DFT results

methylated amorphous SiO2 (a model of SiOCH), with 2.8 Si-CH3 and 1.4 OH per nm², reaction MeSH → SMe* + H* (by S-H scission, opening one of the surface's Si-O bonds; MeSH = methanethiol), 1.45 nm² cell
functional: r²SCAN+rVV10
remark: one patch of a glass that a learned potential made; the slab may have a lower form
transition-state Bader charge of the reacting Si atom: 3.27 e
transition-state Bader charge of the reacting O atom: -1.56 e
transition-state Bader charge of the reacting S atom: -0.57 e
transition-state Bader charge of the reacting H atom: 0.44 e